Computed values

Formula  Case  Theory  Remark  Minimum E_seg with respect to an equivalent bulk TiSi2 site (negative if bound) [eV]
Cl in place of Si at the (131) twin boundary in C54-phase TiSi2  1.37 solute atoms per nm², with a the shortest axis and c the longest  RPBE  not checked against measurements  -0.37